Computed values

With r2SCAN on r2SCAN+rVV10 geometries, we obtain for a Cl atom (bonded to Si of the surface) of reacted AlCl3 (split into AlCl2 (on O) and Cl (on Si)) on dried non-crystalline SiO2 with strained, surface-exposed Si and free OH at an areal density of 1.4 nm⁻² (surface coverage 0.69 nm⁻²) (remark: one small patch, and a learned potential made the glass; the surface is metastable, as it has a lower form; other products may be lower) a ground-state q_Bader(Cl) of -0.75 e, a final-state Bader charge of Cl, including the core-hole charge of 0.03 e and an adsorbate's uptake of Bader electrons in response to core ionisation (overstates the charge transfer) of 0.20.

With r2SCAN on r2SCAN+rVV10 geometries, we obtain for a Cl atom (in Cl2In; bonded to In) of reacted InCl3 (split into Cl2In (on Ir) and Cl (on Ir)) on clean Ir(111) (surface coverage 0.98 nm⁻²) (remark: other products may be lower; a charge-transfer final state, so the main line may lie higher) a final-state Bader charge of Cl, including the core-hole charge of 0.06 e and an adsorbate's uptake of Bader electrons in response to core ionisation (overstates the charge transfer) of 0.75.

Calculations on a Cl atom (bonded to Zr, and to 2 Ru of the surface; one of 2 alike) of intact adsorbed ZrCl4 on clean Ru(0001) (surface coverage 0.99 nm⁻²) with r2SCAN on r2SCAN+rVV10 geometries yield a ground-state q_Bader(Cl) of -0.60 e, a final-state Bader charge of Cl, including the core-hole charge of -0.07 e, an adsorbate's uptake of Bader electrons in response to core ionisation (overstates the charge transfer) of 0.60 and a peak-to-peak variation of the initial-state chlorine 2p3/2 shift among like atoms of 0.09 eV.

With r2SCAN on r2SCAN+rVV10 geometries, we obtain for a Cl atom (bonded to Hf; one of 3 alike) of intact adsorbed HfCl4 on fluorinated monoclinic HfO2(-111) surface (18.3 F/nm²) (surface coverage 0.76 nm⁻²) (remark: the surface is metastable, as it has a lower form; partly dissociated, with a bond stretched by over 18%; a bond of the surface opens) a ground-state q_Bader(Cl) of -0.56 e, a final-state Bader charge of Cl, including the core-hole charge of 0.12 e, an adsorbate's uptake of Bader electrons in response to core ionisation (overstates the charge transfer) of 0.11 and a peak-to-peak variation of the initial-state chlorine 2p3/2 shift among like atoms of 0.20 eV.

With r2SCAN on r2SCAN+rVV10 geometries, we obtain for a Cl atom (bonded to Al, and to Zn of the surface; accepting an H bond from O) of intact adsorbed AlMe2Cl on a-InGaZnO4 functionalized with OH at 6.9 groups/nm² (surface coverage 0.86 nm⁻²) (remark: one small patch, and a learned potential made the glass; the surface is metastable, as it has a lower form; a bond of the surface opens) a ground-state q_Bader(Cl) of -0.76 e, a final-state Bader charge of Cl, including the core-hole charge of -0.02 e and an adsorbate's uptake of Bader electrons in response to core ionisation (overstates the charge transfer) of 0.18.

With r2SCAN on r2SCAN+rVV10 geometries, we obtain for a Cl atom (in Cl3Hf; bonded to Hf, and to 2 Mo of the surface) of reacted HfCl4 (split into Cl3Hf (on Mo and O) and Cl (on Mo)) on Mo(110), with half a layer of O in threefold hollows (2×1) (coverage 0.89 per nm²) (remark: other products may be lower) a ground-state q_Bader(Cl) of -0.62 e, a final-state Bader charge of Cl, including the core-hole charge of -0.04 e and an adsorbate's uptake of Bader electrons in response to core ionisation (overstates the charge transfer) of 0.54.

With r2SCAN on r2SCAN+rVV10 geometries, we obtain for a Cl atom (bonded to Zn of the surface; accepting an H bond from O) of reacted SiCl4 (split into Cl3Si (on O) and Cl (on Zn)) on (0001) face of wurtzite-structure ZnO after hydroxylation, carrying 5.6 OH bridges per nm² (surface coverage 0.92 nm⁻²) (remark: the slab has an unscreened polarization field; other products may be lower) a ground-state q_Bader(Cl) of -0.71 e, a final-state Bader charge of Cl, including the core-hole charge of 0.03 e and an adsorbate's uptake of Bader electrons in response to core ionisation (overstates the charge transfer) of 0.22.

Calculations on a Cl atom (bonded to Ti, and to Si of the surface; one of 2 alike) of intact adsorbed TiCl4 on clean NiSi(010) (Pnma setting, b the shortest axis) (surface coverage 0.89 nm⁻²) with r2SCAN on r2SCAN+rVV10 geometries (remark: the thin slab distorts; the surface is metastable, as it has a lower form; may be in another magnetic state; at best metastable, as a reacted form is lower) yield a ground-state q_Bader(Cl) of -0.74 e, a final-state Bader charge of Cl, including the core-hole charge of -0.10 e, an adsorbate's uptake of Bader electrons in response to core ionisation (overstates the charge transfer) of 0.59 and a peak-to-peak variation of the initial-state chlorine 2p3/2 shift among like atoms of 0.10 eV.

With r2SCAN on r2SCAN+rVV10 geometries, we obtain for a Cl atom (no bond to the surface; accepting 3 H bonds from O) of reacted SiMe3Cl (split into C3H9Si (on O) and Cl (with no bond to the surface)) on amorphous Al2O3 with 7.2 OH per nm² (coverage 0.90 per nm²) (remark: one small patch, and a learned potential made the glass; the surface is metastable, as it has a lower form; other products may be lower) a ground-state q_Bader(Cl) of -0.75 e, a final-state Bader charge of Cl, including the core-hole charge of 0.04 e and an adsorbate's uptake of Bader electrons in response to core ionisation (overstates the charge transfer) of 0.19.

Calculations on a Cl atom (bonded to Sn) of intact adsorbed SnCl4 on bare RuAl(110) surface (surface coverage 1.00 nm⁻²) with r2SCAN on r2SCAN+rVV10 geometries (remark: partly dissociated, with a bond stretched by over 18%; at best metastable, as a reacted form is lower) yield a ground-state q_Bader(Cl) of -0.52 e.

Calculations on a surface Cl atom (bonded to Si, and to Al of the adsorbate; 0.1 Å below the adsorbate-free surface's top heavy atom) beside intact adsorbed AlCl3 on Si(100)-(2×1), with one Cl on each dimer atom (coverage 0.85 per nm²) with r2SCAN on r2SCAN+rVV10 geometries yield a ground-state q_Bader(Cl) of -0.78 e and a final-state Bader charge of Cl, including the core-hole charge of -0.09 e.

Calculations on a Cl atom (bonded to Ti of the surface) of the adsorbed product of the step MoO2Cl2 → MoO2Cl* + Cl* on clean rutile-TiO2(110) slab (surface coverage 0.87 nm⁻²) with r2SCAN on r2SCAN+rVV10 geometries (remark: the product may have lower forms) yield a ground-state q_Bader(Cl) of -0.50 e, a final-state Bader charge of Cl, including the core-hole charge of 0.11 e and an adsorbate's uptake of Bader electrons in response to core ionisation (overstates the charge transfer) of 0.32.